Calculated properties

## amorphous-phase InGaZnO4, O atom (bonded to 2 In and 1 Ga at 1.87 to 2.24 Å), defect-free, quenched sample 3
HSE06 on r2SCAN geometries results
remark: such values missed their lab check; a learned potential made the glass
¹⁷O quadrupole coupling constant (C_Q): 6.11 MHz